Formula	Symmetry	Method	Remark	Energy of mixing from MnVO4 and InVO4 in the Cmcm structure [meV/atom]
MnInV2O8 (manganese indium vanadium oxide)	C2/m, #12	MACE-MPA-0 (machine-learned potential)	doubtful: the cell and its end members may not have kept one structure	-1.187